rhombohedral (CS2)(S12) (R-3m, rhombohedral) by r2SCAN+rVV10 → ΔE_f 0.07 eV/atom
ScTi4N6 (Cmcm), neutral N vacancy by DFT (r2SCAN) → M_tot(with vacancy) − M_tot(pristine) 0.00 μ_B
tetragonal Hg4CdSe5 (I-4m2, tetragonal) by hybrid DFT (HSE06) → computed smallest direct gap 0.12 eV, computed band gap including spin-orbit coupling 0.00 eV
Ca2Ga2GeO7 (P-421m) by DFT (r2SCAN) → G 45 GPa, Young's modulus 117 GPa
Lu2Sn2O7 (Fd-3m) by DFT (r2SCAN) (remark: no self-trapped carrier was found) → self-trapping energy of the electron polaron 0.00 eV
tetragonal TiBe4(112) (I4/mmm, tetragonal) by DFT (r2SCAN) → WF 4.81 eV
orthorhombic La2IrO6(111) (P212121, orthorhombic) by DFT (r2SCAN) (remark: perhaps lowered by a distortion) → E_surf 0.91 J m-2
LiPd72Si23 (P1) by DFT (r2SCAN) → magnetic moment per atom 0.00 μB/atom
rhombohedral B13C2(01-15) by DFT (r2SCAN) → WF 5.00 eV
triclinic ZrZn16Ge15As8P24(1-21) (P1, triclinic) by DFT (r2SCAN) (remark: may be polar) → E_surf 0.95 J m-2
orthorhombic perovskite strontium stannate (Pnma, orthorhombic) by DFT (r2SCAN) → electronic part of the relative permittivity at the r²SCAN level 3.98
orthorhombic Sn8Ge7IrF48 (Fmmm, orthorhombic) by r2SCAN0 → ΔE_f -2.52 eV/atom
orthorhombic La2Ru(001) (Pnma, orthorhombic) by DFT (r2SCAN) → E_surf 0.74 J m-2
Pd2CuIn (I4/mmm), (112) surface by DFT (r2SCAN) → WF 4.61 eV
Nb2Mo3Ga3 (P63/mcm), (0001) surface by DFT (r2SCAN) → WF 3.78 eV
monoclinic Ca2TaMoO6(010) (P21/c, monoclinic) by r2SCAN+U → E_surf 1.58 J m-2
tetragonal BeAl2GeN4(111) (I-42m, tetragonal) by DFT (r2SCAN) (remark: may be polar) → E_surf 2.96 J m-2
TaCoSi (Pnma) by DFT (r2SCAN) (remark: −2.00 eV on another face) → energy of adsorption of OH (r²SCAN meta-GGA) -1.374 eV
rhombohedral Bi2MgHfO6 (R3, rhombohedral), neutral O vacancy (V_O) by DFT (r2SCAN) → M_tot(with vacancy) − M_tot(pristine) 0.00 μ_B
monoclinic cobalt thiocyanate (Co(SCN)2) (C2/m, monoclinic), (001) facet by the study of adsorption in HSE06 (starting from r2SCAN+rVV10's structures) → ΔE_ads(CO) at the HSE06 level 0.00 eV
tetragonal EuNi4As2 (P42/mnm, tetragonal) by r2SCAN+rVV10 → magnetic moment per atom 0.00 μB/atom
TiPtZn2 (Fm-3m), (110) surface by DFT-LDA → WF 4.82 eV
orthorhombic Pd2Te (Pnma, orthorhombic) by DFT (r2SCAN) → D_calc 9.89 g/cm3, energy above the convex hull of competing phases 30 meV per atom, cohesive energy per atom 3.80 eV/atom, total DOS at the Fermi energy 0.49 per eV per atom
rhombohedral GdBN2 (R-3c, rhombohedral) by r2SCAN+rVV10 → average electron effective mass 0.64 m₀